| Compound | Space group | Method | Result |
|---|---|---|---|
| Rh2TiGa | Fm-3m | r²SCAN | nearest-neighbour Rh–Ga distance 2.63 Å; nearest-neighbour Rh–Ti distance 2.63 Å |
| WMoBe4 | P-3m1 | r²SCAN | first-neighbor distance r(Be–Be) 2.18 Å; nearest-neighbour Mo–Be distance 2.60 Å; nearest-neighbour W–Be distance 2.60 Å |
| RbPbScF6 | No. 74 | r²SCAN | nearest-neighbour Sc–F distance 1.99 Å; nearest-neighbour Pb–F distance 2.39 Å; nearest-neighbour Rb–F distance 2.96 Å |
| Ti4MnIr3 | No. 139 | r²SCAN | nearest-neighbour Ti–Ir distance 2.62 Å; nearest-neighbour Ti–Mn distance 2.62 Å |
| AuGeP | No. 160 | r²SCAN | nearest-neighbour Au–P distance 2.33 Å; nearest-neighbour Ge–P distance 2.34 Å |
| Ca3Ag2Ga4 | C2/m | r²SCAN | first-neighbor distance r(Ga–Ga) 2.57 Å; nearest-neighbour Ag–Ga distance 2.66 Å; nearest-neighbour Ca–Ga distance 3.08 Å |
| Cd4O3F | No. 31 | r²SCAN | nearest-neighbour Cd–O distance 2.17 Å; nearest-neighbour Cd–F distance 2.37 Å |
| HfPd2Bi | P4/mmm | r²SCAN | first-neighbor distance r(Pd–Pd) 2.71 Å; nearest-neighbour Hf–Pd distance 2.83 Å; nearest-neighbour Pd–Bi distance 3.08 Å |
| Zr6CoSe2 | No. 189 | r²SCAN | nearest-neighbour Zr–Co distance 2.56 Å; nearest-neighbour Zr–Se distance 2.88 Å |
| Pd2Pt7 | No. 162 | r²SCAN | first-neighbor distance r(Pd–Pd) 2.77 Å; first-neighbor distance r(Pt–Pt) 2.77 Å |
| Y2NiPtC | No. 123 | r²SCAN | nearest-neighbour Ni–C distance 1.80 Å; nearest-neighbour Y–C distance 2.48 Å; nearest-neighbour Y–Pt distance 3.06 Å |
| Ba9In4H | I4/m | r²SCAN | nearest-neighbour Ba–H distance 2.98 Å; nearest-neighbour Ba–In distance 3.55 Å |
| TlAgThSe3 | Cmcm | r²SCAN+rVV10 | nearest-neighbour Ag–Se distance 2.61 Å; nearest-neighbour Th–Se distance 2.93 Å; nearest-neighbour Tl–Se distance 3.27 Å |
| Fe4OF6 | C2/c | r²SCAN+U | nearest-neighbour Fe–O distance 1.94 Å; nearest-neighbour Fe–F distance 1.99 Å |
| CsTl2CeCl6 | No. 14 | r²SCAN+U | nearest-neighbour Ce–Cl distance 2.77 Å; nearest-neighbour Tl–Cl distance 3.13 Å; nearest-neighbour Cs–Cl distance 3.36 Å |
| BaSrCdSb2 | No. 36 | r²SCAN+rVV10 | nearest-neighbour Cd–Sb distance 2.89 Å; nearest-neighbour Sr–Sb distance 3.27 Å; nearest-neighbour Ba–Sb distance 3.46 Å |